PBE0@PBE gives CsTlPb₂F₆ (R3, rhombohedral) a calculated smallest direct gap of 5.835 eV.

PET-OMat-S (machine-learned potential) predicts that Y₂Au₂MgSn (P3m1, trigonal) has an energy of formation of -0.70 eV/atom.